First-principles data

At the r2SCAN+rVV10 level, the ligand transfer Cl* + Zn(CH3)2 → CH3* + ZnCl(CH3), which hands CH3 to a top Hf atom (originally bonded to 4 O and 3 Cl) on chlorine-terminated m-HfO2(-111) with a Cl surface density of 9.2 nm⁻² (1.31 nm² supercell) (remark: this method missed its lab check on barriers; includes the strain of a crowded layer) shows an activation barrier (from the adsorbed state) of 0.92 eV and a transition-state energy (relative to the separated reactants) of 0.53 eV.

According to r2SCAN+rVV10, the etch step NF3(g) → 2 F (each on 1 W) + NF (on 1 W) (NF3 breaking its N-F bond) on bare tetragonal W2N(001), of the β-Mo2N type (1.46 nm² supercell) (remark: not checked against measurements; no saddle was found; the surface is metastable, as it has a lower form) has an activation barrier (from the start of the path) of 0.00 eV.

According to HSE06-D3(BJ)//r2SCAN+rVV10, the reaction Si-H* + Mn(iPr-amd)2 → Si-Mn(iPr-amd)* + HiPr-amd (ligand exchange on a hydrogen-ended surface; iPr-amd = N,N'-diisopropylacetamidinato) on Si(100) (2×1) surface with two H per dimer, one on each dimer atom (1.18 nm² supercell) (remark: not checked against measurements; crowded by its periodic images) has an activation barrier (from the adsorbed state) of 0.58 eV, a transition-state energy (relative to the separated reactants) of -0.49 eV and a reverse barrier (from the adsorbed products) of 0.91 eV.

According to rev-vdW-DF2//r2SCAN+rVV10, the reaction PH3(g) → PH2* + H* (dissociative adsorption; PH2 goes to the Ga atom and H to the N atom) at two bonded surface atoms (bare Ga and bare N) on clean (110)-oriented GaAs surface (1.35 nm² supercell) (remark: r2SCAN+rVV10 missed its lab check on barriers) has an activation barrier (from the adsorbed state) of 0.92 eV, a transition-state energy (relative to the separated reactants) of 0.26 eV and a reverse barrier of 1.72 eV.

According to HSE06-D3(BJ)//r2SCAN+rVV10 with a CCSD(T) cluster correction, the etch step (*O)3SiCl + HF(g) + NH3(g) → (*O)2SiClF + *OH + NH3(g) (HF breaking the Si-O back bond, with NH3 as the proton's relay) on Cl-terminated α-cristobalite SiO2(101) (4.9 Cl nm⁻²) (cell area 1.63 nm²) (remark: r2SCAN+rVV10 missed its lab check on barriers) has an activation barrier (from the adsorbed state) of 0.82 eV, a transition-state energy (relative to the separated reactants) of 0.01 eV and a reverse barrier (from the adsorbed products) of 0.32 eV.

According to ωB97M-V//r2SCAN+rVV10, the reaction Ge-H* + SiH2Cl2 → Ge-Cl* + SiH3Cl (ligand's swap with surface hydrogen) on Ge(100) (2×1) surface with two H per dimer, one on each dimer atom (1.28 nm² supercell) (remark: not checked against measurements) has an activation barrier (from the adsorbed state) of 1.51 eV, a transition-state energy (relative to the separated reactants) of 1.15 eV, a reverse barrier (from the adsorbed products) of 1.30 eV and an overall barrier (largest rise from any state to a later one, desorption included) of 1.51 eV.

According to HSE06-D3(BJ)//r2SCAN+rVV10, the ligand transfer F* + GaCl3 → Cl* + GaFCl2, which hands Cl to a top Al atom (originally bonded to 2 O and 2 F) on amorphous Al2O3 with 7.2 F/nm² (1.11 nm² supercell) (remark: r2SCAN+rVV10 missed its lab check on barriers; a higher saddle may lie on the way; a lower path may exist; one patch of a glass that a learned potential made; the surface is metastable, as it has a lower form) has an activation barrier (from the adsorbed state) of 1.10 eV, a transition-state energy (relative to the separated reactants) of -0.49 eV, a reverse barrier (from the adsorbed products) of 0.03 eV and an overall barrier (largest rise from any state to a later one, desorption included) of 2.14 eV.

At the r2SCAN+rVV10 level, the ligand transfer F* + AlCl2(CH3) → Cl* + AlFCl(CH3), which hands Cl to a top Zr atom (originally bonded to 6 F) on β-ZrF4 (-111) surface (1.80 nm² supercell) (remark: this method missed its lab check on barriers; a higher saddle may lie on the way) shows an activation barrier (from the adsorbed state) of 0.64 eV, a transition-state energy (relative to the separated reactants) of -1.06 eV, a reverse barrier (from the adsorbed products) of 0.37 eV and an overall barrier (largest rise from any state to a later one, desorption included) of 1.73 eV.